DFT results

According to rVV10, TiPt$_4$Se$_8$Te$_2$ (P3m1) has an electronic density of states near the Fermi level (within about 0.4 eV) of 0.411 states/eV per atom, a spin polarisation of the electronic states near the Fermi level of 8.70 % and a largest on-site spin moment of 0.172 Bohr magnetons.

At the PBEsol level, Co$_4$Pt$_5$Cu (Cm) shows an electronic density of states near the Fermi level (within about 0.4 eV) of 1.079 states/eV per atom, a spin polarisation of the electronic states near the Fermi level of -46.09 % and a largest on-site spin moment of 1.940 Bohr magnetons.

At the vdW-DF2 level, P replacing C (site 1 of 4) in Hf$_5$ZrC$_4$N$_2$ (P3m1) (on 1 of 16 sublattice sites) shows an electronic density of states near the Fermi level (within about 0.4 eV) of 0.194 states/eV per atom.

According to vdW-DF-cx, Sr2IrAuIn4 (Amm2) has an electronic density of states near the Fermi level (within about 0.4 eV) of 0.476 states/eV per atom.

At the PBEsol level, Ni$_2$ZrGe$_2$ (P4/nmm) shows an electronic density of states near the Fermi level (within about 0.4 eV) of 0.536 states/eV per atom.

At the r2SCAN level, a neutral Pt interstitial in La2Pt3NiAl4 (P-4m2) (30-atom cell) shows an electronic density of states near the Fermi level (within about 0.4 eV) of 0.624 states/eV per atom.

According to mBEEF, the neutral O interstitial in Pd$_5$Si (Cmcm) (36-atom simulation cell) has an electronic density of states near the Fermi level (within about 0.4 eV) of 0.641 states/eV per atom.

At the LDA+SOC level, a neutral Ba vacancy in BaCaZn$_2$Ga$_2$ (P-3m1) (24-atom simulation cell) shows an electronic density of states near the Fermi level (within about 0.4 eV) of 0.514 states/eV per atom.

At the LDA level, In substituting for Ge in Sc2CoAl4Ge2 (I4/mmm) (1 in 8) shows an electronic density of states near the Fermi level (within about 0.4 eV) of 0.323 states/eV per atom.

At the HSE06 level, the neutral N interstitial in BaAg$_3$Sb$_2$ (P-1) (24-atom simulation cell) shows an electronic density of states near the Fermi level (within about 0.4 eV) of 0.167 states/eV per atom.

According to PBEsol, Au replacing Ru (site 8 of 9) in Ru$_9$Ir$_7$ (P3m1) (3.7% Au-doped) has an electronic density of states near the Fermi level (within about 0.4 eV) of 0.933 states/eV per atom.

According to HSE06, WMoSiGe$_3$ (Cm) has an electronic density of states near the Fermi level (within about 0.4 eV) of 0.109 states/eV per atom.

According to PBEsol, Hf4Al3 (Cmmm) has an electronic density of states near the Fermi level (within about 0.4 eV) of 0.493 states/eV per atom.

According to PBEsol, Sc substituting for Eu in EuRh3B (R-3m) (1 in 7) has an electronic density of states near the Fermi level (within about 0.4 eV) of 1.855 states/eV per atom, a spin polarisation of the electronic states near the Fermi level of 67.55 %, a net spin magnetization integrated over the cell of 36.21 Bohr magnetons and a largest on-site spin moment of 6.413 Bohr magnetons.

At the HSE06 level, Sc replacing Ti in Ti$_4$Co$_7$Ge$_6$ (Im-3m) (on 1 of 8 sublattice sites) shows an electronic density of states near the Fermi level (within about 0.4 eV) of 0.524 states/eV per atom.

At the r2SCAN level, Zr3Nb2CN4 (Cm) shows an electronic density of states near the Fermi level (within about 0.4 eV) of 0.343 states/eV per atom.